Computed values

bare monoclinic WO3(001), etch step SF4(g) → F (on 1 W) + SF3 (on 1 O) (SF4 breaking its S-F bond), 1.08 nm² cell / r2SCAN+rVV10 / Bader atomic charge of the reacting tungsten atom in the transition-state structure 3.21 e / Bader atomic charge of the reacting oxygen atom in the transition-state structure -0.91 e / Bader atomic charge of the reacting sulfur atom in the transition-state structure 2.48 e / Bader atomic charge of the reacting fluorine atom in the transition-state structure -0.67 e